Task: estimate the harmonic transition-state theory on r2SCAN+rVV10//rev-vdW-DF2 result for the dissociation of adsorbed CH2NH to adsorbed CH2 and NH on N-terminated ε-TaN(10-11) (remark: the same calculation in rev-vdW-DF2 missed its lab check on barriers).
Answer: decadic logarithm of the forward rate coefficient in s⁻¹ at 200 °C -1.5, decadic logarithm of the forward rate coefficient in s⁻¹ at 300 °C 1.1, decadic logarithm of the forward rate coefficient in s⁻¹ at 400 °C 3.0, log10 of the reverse rate constant in s⁻¹ at 300 °C, per site at unit coverages -6.9 and log10 of the reactive sticking coefficient at 300 °C 0.0